Calculated properties

an O vacancy near the SiO2/GaN interface, polar faces of GaN (4.8 Å into the amorphous SiO2 from interface 2, the N face, (000-1), of GaN against SiO2, at a site bonded to 2 Si) was studied in DFT (r2SCAN) (remark: one site in one model; a metastable level in HSE06; the same calculation in HSE06 missed its lab check), where its transition level above valence band of GaN (+1/0) equals 0.43 eV.